Calculated properties

According to r²SCAN + T-matrix and Boltzmann transport, substitutional Se (Se_{Si}) in silicon (Si) (defects of charge +2, ignoring scattering from mobile carriers) (remark: this method missed its lab check on dopants that give free carriers) has a threshold defect concentration (10% decrease in lattice thermal conductivity κ_lat, 300 K) of 6.5e+18 cm^-3 and a threshold defect concentration (50% decrease in lattice thermal conductivity κ_lat, 300 K) of 1.2e+20 cm^-3. At the PBEsol (partly with r²SCAN force constants) + T-matrix and Boltzmann transport level, Na on B's site in BN [F-43m] (charge +1, 3 unpaired electrons, no free-carrier scattering) (remark: the same calculation in r2SCAN missed its lab check on dopants that give free carriers; the defect's scattering is probably a little low; leaves out scattering by the defect's spin or reorientation; from a small supercell, whose images affect the defect strongly) shows a threshold defect concentration (10% decrease in lattice thermal conductivity κ_lat, 300 K) of 2.8e+18 cm^-3 and a threshold defect concentration (50% decrease in lattice thermal conductivity κ_lat, 300 K) of 5.3e+19 cm^-3. According to PBEsol (partly with r²SCAN force constants) + T-matrix and Boltzmann transport, the H interstitial (H_{i}) in indium gallium zinc oxide (ZnInGaO4) [R3m] (orientationally averaged, ordered configuration, +1 charge state, without scattering by free carriers) (remark: the same calculation in r2SCAN missed its lab check on dopants that give free carriers; the defect's scattering is probably a little low; the real, disordered material conducts heat much less well; rough, as an atom is too loosely held to be harmonic) has a threshold defect concentration (10% decrease in lattice thermal conductivity κ_lat, 300 K) of 2e+19 cm^-3 and a threshold defect concentration (50% decrease in lattice thermal conductivity κ_lat, 300 K) of 4.4e+20 cm^-3. According to PBEsol (partly with r²SCAN force constants) + T-matrix and Boltzmann transport, Y incorporated on the B sublattice (Y_{B}) in zinc-blende boron phosphide [F-43m] (neutral, Y relaxed off-center) (remark: the same calculation in r2SCAN missed its lab check; may not be converged in the phonon mesh; from a small supercell, whose images affect the defect strongly) has a threshold defect concentration (10% decrease in lattice thermal conductivity κ_lat, 300 K) of 1.2e+18 cm^-3 and a threshold defect concentration (50% decrease in lattice thermal conductivity κ_lat, 300 K) of 1.7e+19 cm^-3. According to r²SCAN + T-matrix and Boltzmann transport, P incorporated on the Si sublattice (P_{Si}) in zinc-blende Ge0.5Si0.5 [F-43m] (ordered model, q = +1, without phonon-carrier scattering) (remark: this method missed its lab check on dopants that give free carriers; the real, disordered material conducts heat much less well) has a threshold defect concentration (10% decrease in lattice thermal conductivity κ_lat, 300 K) of 1.1e+20 cm^-3. According to HSE06 (partly with r²SCAN force constants) + T-matrix and Boltzmann transport, the P interstitial (P_{i}) in 3C-silicon carbide (defects of charge +5, ignoring scattering from mobile carriers) (remark: the same calculation in r2SCAN missed its lab check on dopants that give free carriers; the defect's scattering is probably a little low; may not be converged in the phonon mesh) has a threshold defect concentration (10% decrease in lattice thermal conductivity κ_lat, 300 K) of 5.1e+18 cm^-3 and a threshold defect concentration (50% decrease in lattice thermal conductivity κ_lat, 300 K) of 9.9e+19 cm^-3. At the PBEsol (partly with r²SCAN force constants) + T-matrix and Boltzmann transport level, H incorporated on the O sublattice (H_{O}) in tetragonal rutile tin dioxide (direction-averaged, defect charge +1, carrier-phonon scattering not included) (remark: the same calculation in r2SCAN missed its lab check on dopants that give free carriers; the defect's scattering is probably a little low; rough, as a distortion around the defect is nearly unstable) shows a threshold defect concentration (10% decrease in lattice thermal conductivity κ_lat, 300 K) of 1.8e+19 cm^-3 and a threshold defect concentration (50% decrease in lattice thermal conductivity κ_lat, 300 K) of 2.9e+20 cm^-3. At the HSE06 (partly with r²SCAN force constants) + T-matrix and Boltzmann transport level, the H interstitial (H_{i}) in zinc-blende aluminum phosphide [F-43m] (defects of charge +1, ignoring scattering from mobile carriers) (remark: the same calculation in r2SCAN missed its lab check on dopants that give free carriers; the defect's scattering is probably a little low; rough, as an atom is too loosely held to be harmonic) shows a threshold defect concentration (10% decrease in lattice thermal conductivity κ_lat, 300 K) of 2.9e+18 cm^-3 and a threshold defect concentration (50% decrease in lattice thermal conductivity κ_lat, 300 K) of 6e+19 cm^-3. At the r²SCAN + T-matrix and Boltzmann transport level, Zn incorporated on the Al sublattice (Zn_{Al}) in aluminum antimonide (AlSb) (defects of charge -1, ignoring scattering from mobile carriers) (remark: this method missed its lab check on dopants that give free carriers; the defect's scattering is probably a little low) shows a threshold defect concentration (10% decrease in lattice thermal conductivity κ_lat, 300 K) of 1.4e+19 cm^-3 and a threshold defect concentration (50% decrease in lattice thermal conductivity κ_lat, 300 K) of 2.2e+20 cm^-3. At the PBEsol (partly with r²SCAN force constants) + T-matrix and Boltzmann transport level, Zr incorporated on the In sublattice (Zr_{In}) in bixbyite indium oxide [Ia-3] (C2 site of the In sublattice, net charge +1, ignoring scattering by free electrons and holes) (remark: the same calculation in r2SCAN missed its lab check on dopants that give free carriers; the defect's scattering is probably a little low) shows a threshold defect concentration (10% decrease in lattice thermal conductivity κ_lat, 300 K) of 4.9e+20 cm^-3. According to r²SCAN + T-matrix and Boltzmann transport, P incorporated on the In sublattice (P_{In}) in indium arsenide (InAs) (defects of charge +2, ignoring scattering from mobile carriers) (remark: this method missed its lab check on dopants that give free carriers; the defect's scattering is probably a little low; the host's gap nearly or wholly closes in this functional) has a threshold defect concentration (10% decrease in lattice thermal conductivity κ_lat, 300 K) of 1.5e+19 cm^-3 and a threshold defect concentration (50% decrease in lattice thermal conductivity κ_lat, 300 K) of 2.9e+20 cm^-3. At the HSE06 (partly with r²SCAN force constants) + T-matrix and Boltzmann transport level, Al incorporated on the Zn sublattice (Al_{Zn}) in zinc oxide (ZnO) (direction-averaged, defect charge +1, carrier-phonon scattering not included) (remark: the same calculation in r2SCAN missed its lab check on dopants that give free carriers; the defect's scattering is probably a little low) shows a threshold defect concentration (10% decrease in lattice thermal conductivity κ_lat, 300 K) of 5.6e+19 cm^-3 and a threshold defect concentration (50% decrease in lattice thermal conductivity κ_lat, 300 K) of 7.4e+20 cm^-3. At the HSE06 (partly with r²SCAN force constants) + T-matrix and Boltzmann transport level, W incorporated on the Al sublattice (W_{Al}) in alpha-alumina (direction-averaged, defect charge +3, carrier-phonon scattering not included) (remark: the same calculation in r2SCAN missed its lab check on dopants that give free carriers; the defect's scattering is probably a little low) shows a threshold defect concentration (10% decrease in lattice thermal conductivity κ_lat, 300 K) of 1.1e+19 cm^-3 and a threshold defect concentration (50% decrease in lattice thermal conductivity κ_lat, 300 K) of 1.8e+20 cm^-3. According to HSE06 (partly with r²SCAN force constants) + T-matrix and Boltzmann transport, the Ni interstitial (Ni_{i}) in monoclinic hafnium oxide (direction-averaged, defect charge +2, carrier-phonon scattering not included) (remark: the same calculation in r2SCAN missed its lab check on dopants that give free carriers; the defect's scattering is probably a little low; the host's anharmonic force constants fit less well than usual) has a threshold defect concentration (10% decrease in lattice thermal conductivity κ_lat, 300 K) of 7e+19 cm^-3. According to r²SCAN + T-matrix and Boltzmann transport, C incorporated on the Ga sublattice (C_{Ga}) in gallium arsenide (GaAs) (charge state q = 0, spin S = 1/2) (remark: this method missed its lab check; leaves out scattering by the defect's spin or reorientation; the change in the bonds probably reaches beyond the atoms calculated) has a threshold defect concentration (10% decrease in lattice thermal conductivity κ_lat, 300 K) of 1.4e+19 cm^-3 and a threshold defect concentration (50% decrease in lattice thermal conductivity κ_lat, 300 K) of 1.8e+20 cm^-3. At the HSE06 (partly with r²SCAN force constants) + T-matrix and Boltzmann transport level, the H interstitial (H_{i}) in aluminum nitride (AlN) (direction-averaged, defect charge +1, carrier-phonon scattering not included) (remark: the same calculation in r2SCAN missed its lab check on dopants that give free carriers; the defect's scattering is probably a little low; rough, as an atom is too loosely held to be harmonic) shows a threshold defect concentration (10% decrease in lattice thermal conductivity κ_lat, 300 K) of 2.3e+18 cm^-3 and a threshold defect concentration (50% decrease in lattice thermal conductivity κ_lat, 300 K) of 5.3e+19 cm^-3. According to HSE06 (partly with r²SCAN force constants) + T-matrix and Boltzmann transport, W incorporated on the Ga sublattice (W_{Ga}) in beta-gallium oxide (defect of charge +3 on the octahedral gallium site, ignoring scattering by free electrons and holes, mean over crystal directions) (remark: the same calculation in r2SCAN missed its lab check on dopants that give free carriers; the defect's scattering is probably a little low; the change in the bonds probably reaches beyond the atoms calculated) has a threshold defect concentration (10% decrease in lattice thermal conductivity κ_lat, 300 K) of 9.6e+18 cm^-3 and a threshold defect concentration (50% decrease in lattice thermal conductivity κ_lat, 300 K) of 1.7e+20 cm^-3. At the PBEsol (partly with r²SCAN force constants) + T-matrix and Boltzmann transport level, Zn incorporated on the Ga sublattice (Zn_{Ga}) in gallium nitride (GaN) (direction-averaged, defect charge -1, carrier-phonon scattering not included) (remark: the same calculation in r2SCAN missed its lab check on dopants that give free carriers; the defect's scattering is probably a little low) shows a threshold defect concentration (10% decrease in lattice thermal conductivity κ_lat, 300 K) of 3.7e+19 cm^-3 and a threshold defect concentration (50% decrease in lattice thermal conductivity κ_lat, 300 K) of 7.1e+20 cm^-3. According to PBEsol (partly with r²SCAN force constants) + T-matrix and Boltzmann transport, Zr incorporated on the Al sublattice (Zr_{Al}) in aluminum arsenide (AlAs) (defects of charge +1, ignoring scattering from mobile carriers) (remark: the same calculation in r2SCAN missed its lab check on dopants that give free carriers; the defect's scattering is probably a little low) has a threshold defect concentration (10% decrease in lattice thermal conductivity κ_lat, 300 K) of 2.5e+18 cm^-3 and a threshold defect concentration (50% decrease in lattice thermal conductivity κ_lat, 300 K) of 4.5e+19 cm^-3. According to r²SCAN + T-matrix and Boltzmann transport, Sn on Ge's site in diamond-cubic Ge [Fd-3m] (neutral) (remark: this method missed its lab check) has a threshold defect concentration (10% decrease in lattice thermal conductivity κ_lat, 300 K) of 3.7e+19 cm^-3 and a threshold defect concentration (50% decrease in lattice thermal conductivity κ_lat, 300 K) of 9.4e+20 cm^-3. According to HSE06 (partly with r²SCAN force constants) + T-matrix and Boltzmann transport, Sb incorporated on the Mg sublattice (Sb_{Mg}) in magnesium oxide (MgO) (defects of charge +1, ignoring scattering from mobile carriers) (remark: the same calculation in r2SCAN missed its lab check on dopants that give free carriers; the defect's scattering is probably a little low) has a threshold defect concentration (10% decrease in lattice thermal conductivity κ_lat, 300 K) of 1.6e+19 cm^-3 and a threshold defect concentration (50% decrease in lattice thermal conductivity κ_lat, 300 K) of 2.4e+20 cm^-3. At the HSE06 (partly with r²SCAN force constants) + T-matrix and Boltzmann transport level, B on N's site in beta-Si3N4 [P63/m] (2c (on the threefold axis) N site, neutral, B relaxed off the site, averaged over directions) (remark: the same calculation in r2SCAN missed its lab check; this method makes the pure crystal's conductivity far too high; a defect's relative effect may be much too large) shows a threshold defect concentration (10% decrease in lattice thermal conductivity κ_lat, 300 K) of 1.5e+19 cm^-3 and a threshold defect concentration (50% decrease in lattice thermal conductivity κ_lat, 300 K) of 2.6e+20 cm^-3. At the r²SCAN + T-matrix and Boltzmann transport level, the H interstitial (H_{i}) in indium phosphide (InP) (defects of charge +1, ignoring scattering from mobile carriers) (remark: this method missed its lab check on dopants that give free carriers; the defect's scattering is probably a little low; rough, as an atom is too loosely held to be harmonic) shows a threshold defect concentration (10% decrease in lattice thermal conductivity κ_lat, 300 K) of 1.1e+18 cm^-3 and a threshold defect concentration (50% decrease in lattice thermal conductivity κ_lat, 300 K) of 2.8e+19 cm^-3. At the PBEsol (partly with r²SCAN force constants) + T-matrix and Boltzmann transport level, W incorporated on the Ga sublattice (W_{Ga}) in gallium phosphide (GaP) (net charge: +1, unpaired electrons: 2, free-carrier scattering omitted) (remark: the same calculation in r2SCAN missed its lab check on dopants that give free carriers; the defect's scattering is probably a little low; leaves out scattering by the defect's spin or reorientation; from a small supercell, whose images affect the defect strongly) shows a threshold defect concentration (10% decrease in lattice thermal conductivity κ_lat, 300 K) of 1.8e+18 cm^-3 and a threshold defect concentration (50% decrease in lattice thermal conductivity κ_lat, 300 K) of 3.5e+19 cm^-3. At the PBEsol (partly with r²SCAN force constants) + T-matrix and Boltzmann transport level, Cr on C's site in C [Fd-3m] (neutral, 2 unpaired electrons) (remark: the same calculation in r2SCAN missed its lab check; leaves out scattering by the defect's spin or reorientation; from a small supercell, whose images affect the defect strongly) shows a threshold defect concentration (10% decrease in lattice thermal conductivity κ_lat, 300 K) of 1.5e+18 cm^-3 and a threshold defect concentration (50% decrease in lattice thermal conductivity κ_lat, 300 K) of 2.2e+19 cm^-3. According to PBEsol (partly with r²SCAN force constants) + T-matrix and Boltzmann transport, In on Be's site in wurtzite BeO [P63mc] (charge -1, no free-carrier scattering, averaged over directions) (remark: the same calculation in r2SCAN missed its lab check on dopants that give free carriers; the defect's scattering is probably a little low; from a small supercell, whose images affect the defect strongly) has a threshold defect concentration (10% decrease in lattice thermal conductivity κ_lat, 300 K) of 3e+18 cm^-3 and a threshold defect concentration (50% decrease in lattice thermal conductivity κ_lat, 300 K) of 3.6e+19 cm^-3.